HSEsol run on La6MoO12 (R-3), under 2 GPa pressure finished: calculated band gap E_g = 3.68 eV
optB86b-vdW run on CoGe4Hf2TiV4 (Amm2) finished: calculated band gap E_g = 0.00 eV
HSE06 run on Au2BBaP (I4mm) finished: calculated band gap E_g = 0.00 eV
r2SCAN-L run on PtV (P4/mmm), ε_biax = +2% in the (001) plane, all other strains zero finished: calculated band gap E_g = 0.00 eV
HSE12 run on ordered Ta0.5Nb0.5W0.5Mo1.5 (Pm) finished: calculated band gap E_g = 0.00 eV
AM05 run on Y4Co2Pt2BC (I4/mmm) finished: calculated band gap E_g = 0.00 eV
HSE06 run on Cu2MgZn4 (I4/mmm) finished: calculated band gap E_g = 0.00 eV
HSE06 run on AlCaGaZn2 (F222) finished: calculated band gap E_g = 0.00 eV
HSE12s run on Rh2Sb (P63/mmc) finished: calculated band gap E_g = 0.00 eV
LDA (VWN) run on MoNi10V (P-1) finished: calculated band gap E_g = 0.00 eV
DD-RSH-CAM+SOC run on Br4Fr5H (I4/m) finished: calculated band gap E_g = 5.25 eV
HSE06 run on ordered TaW0.5Mo0.5N2 (Pmm2) finished: calculated band gap E_g = 0.00 eV
HSE03 run on V2MoCr (Immm) finished: calculated band gap E_g = 0.00 eV
LDA run on BiCaClO2 (Cmcm) finished: calculated band gap E_g = 3.37 eV
vdW-DF3-opt2 run on ordered Sr2Mg0.5Zn0.5AlIn2 (P1) finished: calculated band gap E_g = 0.00 eV
HSE06 run on C2Hf4PSb (P-6m2) finished: calculated band gap E_g = 0.00 eV